Within PBEsol, a (101)-oriented surface of calcium lanthanum cobalt arsenide (CaLaCo4As4) [P4/mmm] (d_slab = 7.4 Å) is found to have a magnetic moment of 0.0 μB per atom.
A (11-20)-oriented surface of intermetallic Fe2CoNi [R3m] (d_slab = 7.4 Å) was studied in LDA, where its magnetic moment equals 2.0 μB per atom.
intermetallic TiAu2Cu [P4/mmm] was studied in r2SCAN, where its magnetic moment equals 0.2 μB per atom.
Within r2SCAN, Gd2OS2 [P21/c] is found to have a magnetic moment of 2.8 μB per atom.
Within r2SCAN, LaVOSe2 [C2/m] is found to have a magnetic moment of 0.4 μB per atom.
intermetallic HfCrRuAl [F-43m] was studied in HISS, where its magnetic moment equals 0.8 μB per atom.
Within vdW-DF-cx, a (010) slab of intermetallic Ir2Pt (thickness ≈ 12 Å, Co substituted for the outermost Ir) is found to have a magnetic moment of 0.3 μB per atom.
Within rMS-RPBEl, a 2D sheet of manganese disulfide [R-3m] (thickness of 2 layers) is found to have a magnetic moment of 1.0 μB per atom.
Within SOGGA11, intermetallic Fe2Ni12AlGa [I4/mmm] is found to have a magnetic moment of 0.6 μB per atom.
A (11-20) slab of Ho2CF2 (thickness ≈ 7 Å, Y substituted for the outermost Ho) was studied in HSE06, where its magnetic moment equals 0.8 μB per atom.
Within PBEsol+SOC, CoNi3 [R-3m] is found to have a magnetic moment of 0.9 μB per atom. When Co0.25Ni0.75 (alloy, fcc, Fm-3m) is measured, the saturation moment per atom is 0.876 μB (298 K).
intermetallic ScTi5Zn7 [R3m] was studied in PBEsol, where its magnetic moment equals 0.3 μB per atom.
A (110)-oriented surface of intermetallic Hf2CrRh [P4/mmm] (d_slab = 6.8 Å) was studied in HISS, where its magnetic moment equals 0.8 μB per atom.
Within r²SCAN+rVV10, a (010)-oriented surface of double perovskite Y2CoMnO6 (d_slab = 11.1 Å) is found to have a magnetic moment of 0.6 μB per atom.
A (001)-oriented surface of intermetallic Mg5MnPt6 [Immm] (d_slab = 18.7 Å) was studied in HSE06, where its magnetic moment equals 0.4 μB per atom.
Within PBEsol, a (11-20)-oriented surface of intermetallic PtNi3 [R-3m] (d_slab = 7.8 Å) is found to have a magnetic moment of 0.6 μB per atom.